DFT results

r²SCAN predicts that Mg2Y2Pd8SnPb3 in Cm has an average distance d_avg from Sn to the 14 nearest atoms of 3.049 Å and an average distance d_avg from Pb to the 14 nearest atoms of 3.114 Å.

PBEsol gives Mg8Pd2Ag4SnSi in C2/m an average distance d_avg from Sn to the 14 nearest atoms of 3.102 Å and an average distance d_avg from Si to the 14 nearest atoms of 3.052 Å.